First-principles data

HSE gives the point defect C_Ti in anatase titanium(IV) oxide (I41/amd) (remark: the carriers may be the host's own; a charge may not be stable; the host's gap is unsure) a transition level (+4/+3) above E_v of 0.93 eV and a transition level (+4/+3) below E_c of 2.75 eV.
DD-RSH-CAM predicts that interstitial Pt in alpha-quartz SiO2 (P3221) (remark: a lower state may be missing; spin-orbit coupling matters here, and is left out; less sure for a partly filled d or f shell; the host's gap may be too wide; this method missed its lab check) has a double donor level (+2/+1) above E_v of 3.38 eV, a double donor level (+2/+1) below E_c of 7.55 eV, a donor level (+1/0) above E_v of 6.16 eV, a donor level (+1/0) below E_c of 4.77 eV, a transition level (0/−2) above E_v of 8.59 eV and a transition level (0/−2) below E_c of 2.34 eV.
r2SCAN+rVV10 predicts that interstitial Fe inside the layer in free-standing monolayer 2H-MoS2 (remark: the same atoms are lower as another defect; such values missed their lab check) has a double donor level (+2/+1) above E_v of -0.50 eV, a double donor level (+2/+1) below E_c of 2.27 eV, a vacuum-aligned ε(+2/+1) of -6.66 eV, a donor level (+1/0) above E_v of 0.80 eV, a donor level (+1/0) below E_c of 0.97 eV and a vacuum-aligned ε(+1/0) of -5.36 eV.
DD-r2SCAN gives the P_Si–O_i complex in 4H-carborundum (P63mc) (lowest-energy structure taken separately for each charge) (remark: not checked against measurements) a transition level (+1/−1) above E_v of 2.37 eV, a d(E_T − E_V)/dp, +1/-1 level of 0 meV/GPa and a shift per unit pressure of the (+1/-1) trap depth measured from the conduction band edge, E_C − E_T of 3 meV/GPa.
r2SCAN with HSE06 band edges gives the point defect Si_N in monoclinic ordered Sc0.125Al0.875N (Cm) (atomically ordered alloy, substitution at the 2a Wyckoff site, 4 neighbouring Al atoms, average site–Al distance 1.94 Å) (remark: the host's gap may be too narrow; this method missed its lab check) a donor level (+1/0) above E_v of 2.25 eV, a donor level (+1/0) below E_c of 3.09 eV, an acceptor level (0/−1) above E_v of 2.87 eV and an acceptor level (0/−1) below E_c of 2.47 eV.
r2SCAN+rVV10 predicts that intralayer interstitial Fe in free-standing monolayer WS2 (2H phase) (remark: the same atoms are lower as another defect; such values missed their lab check) has a double donor level (+2/+1) above E_v of -0.50 eV, a double donor level (+2/+1) below E_c of 2.48 eV, a vacuum-aligned ε(+2/+1) of -6.46 eV, a transition level (+1/−1) above E_v of 1.12 eV, a transition level (+1/−1) below E_c of 0.85 eV and a vacuum-aligned ε(+1/-1) of -4.83 eV.
rev-vdW-DF2 predicts that an adatom of F on the S face of free-standing Janus 2H-MoSSe monolayer (remark: such values missed their lab check) has a donor level (+1/0) above E_v of 0.59 eV, a donor level (+1/0) below E_c of 1.02 eV, a vacuum-aligned ε(+1/0) of -5.27 eV, an acceptor level (0/−1) above E_v of 1.10 eV, an acceptor level (0/−1) below E_c of 0.51 eV and a vacuum-aligned ε(0/-1) of -4.76 eV.
r2SCAN with HSE06 band edges gives Ag on Zr's site in ZrO2 (Pca21) (remark: less sure for a partly filled d or f shell; the host's gap may be too narrow) a donor level (+1/0) above E_v of 0.78 eV, a donor level (+1/0) below E_c of 4.72 eV, an acceptor level (0/−1) above E_v of 1.30 eV, an acceptor level (0/−1) below E_c of 4.20 eV, a double acceptor level (−1/−2) above E_v of 2.02 eV and a double acceptor level (−1/−2) below E_c of 3.48 eV.
HSE06 + a hydrogenic model with r2SCAN's band mass predicts that the point defect Y_Cd in cadmoselite (cadmium(II) selenide) (remark: spin-orbit coupling matters here, and is left out; this method missed its lab check) has a donor level (+1/0) above E_v of 1.57 eV and a donor level (+1/0) below E_c of 0.02 eV.
r2SCAN+rVV10 predicts that an adatom of Ge on free-standing puckered monolayer GeSe (remark: the same atoms are lower as another defect; such values missed their lab check) has a donor level (+1/0) above E_v of 0.35 eV, a donor level (+1/0) below E_c of 1.26 eV, a vacuum-aligned ε(+1/0) of -4.64 eV, an acceptor level (0/−1) above E_v of 1.45 eV, an acceptor level (0/−1) below E_c of 0.16 eV and a vacuum-aligned ε(0/-1) of -3.54 eV.
r2SCAN+rVV10 gives Be on B's site in free-standing monolayer h-BN (remark: such values missed their lab check) an acceptor level (0/−1) above E_v of 1.07 eV and a vacuum-aligned ε(0/-1) of -4.97 eV.
r2SCAN with HSE06 band edges predicts that the point defect Bi_Ga in gallium monoarsenide (GaAs) (remark: spin-orbit coupling matters here, and is left out) has a donor level (+1/0) above E_v of 0.77 eV and a donor level (+1/0) below E_c of 0.58 eV.
DD-RSH-CAM predicts that the point defect C_i in tetragonal perovskite barium metatitanate (remark: the perfect host is probably unstable at 0 K; a lower state may be missing; this method missed its lab check) has a transition level (+4/+2) above E_v of 3.52 eV, a transition level (+4/+2) below E_c of 0.84 eV, a transition level (+2/−1) above E_v of 3.52 eV and a transition level (+2/−1) below E_c of 0.83 eV.
HSE predicts that the point defect La_Nb in rhombohedral lithium metaniobate (R3c) (remark: less sure for a partly filled d or f shell; the host's gap is unsure) has a transition level (+4/+2) above E_v of 1.24 eV, a transition level (+4/+2) below E_c of 3.99 eV, a transition level (+2/−2) above E_v of 1.71 eV and a transition level (+2/−2) below E_c of 3.52 eV.
HSE predicts that the point defect O_i in monoclinic hafnium(IV) oxide (M_tot = 1 μ_B at q = +1, M_tot = 0 μ_B at q = 0) has a donor level (+1/0) above E_v of 0.93 eV and a donor level (+1/0) below E_c of 4.79 eV.
r2SCAN+rVV10 gives an adatom of Cu on free-standing monolayer 2H-WSe2 (remark: such values missed their lab check) a donor level (+1/0) above E_v of 0.91 eV, a donor level (+1/0) below E_c of 0.79 eV, a vacuum-aligned ε(+1/0) of -4.43 eV, an acceptor level (0/−1) above E_v of 1.93 eV, an acceptor level (0/−1) below E_c of -0.23 eV and a vacuum-aligned ε(0/-1) of -3.41 eV.